Calculations on a pair made of a F-on-O substitution and F in an interstitial position in InGaZnO4 in No. 10 (Ga and Zn ordered in rows, charge +1, spin 1/2, on the O site with 2 Ga and 2 Zn at a mean 1.99 Å, about C1 symmetry, nucleus: F with 1 Ga at 1.91 Å and 2 Zn at 1.95 to 2.07 Å, part of the defect, 2.33 Å from the atom with the most spin) with DFT-HSE06 yield a spin-up minus spin-down electron count in the atom's Voronoi cell of 0.016 electrons and a spin-up minus spin-down p occupation in the atom's PAW sphere of 0.016 electrons.
Calculations on one Ru atom on defect-free freestanding single-layer GaSe with HSE06+rVV10 on r2SCAN+rVV10 geometries (remark: not checked against measurements) yield a cross-layer diffusion barrier from the global-minimum site of 3.73 eV.
Calculations on a Be-on-Al substitution in zinc-blende AlP (defects of charge -1, ignoring scattering from mobile carriers) with r2SCAN + T-matrix and Boltzmann transport (remark: this method missed its lab check on dopants that give free carriers; the defect's scattering is probably a little low) yield a k_L (300 K, defect conc. 1e17 cm⁻³) of 106 W/(m K), a lattice thermal conductivity at 300 K for a defect concentration of 1 × 10¹⁸ cm⁻³ of 105 W/(m K), a phonon thermal conductivity at 300 K and a defect density of 1 × 10¹⁹ cm⁻³ of 102 W/(m K), a lattice thermal conductivity at 300 K for a defect concentration of 1 × 10²⁰ cm⁻³ of 82.6 W/(m K) and a 300 K lattice thermal conductivity at a defect density of 1E21 cm-3 of 45.0 W/(m K).
Calculations on acetylacetone (enol) adsorbed on bare Ge(100), with buckled dimers (p(2×2)) (coverage 0.78 × 10¹⁴ cm⁻², molecular state) with RPBE-D3//r2SCAN+rVV10 (remark: the same calculation in r2SCAN+rVV10 missed its lab check) yield an adsorption energy, negative when adsorption is favourable of -0.59 eV.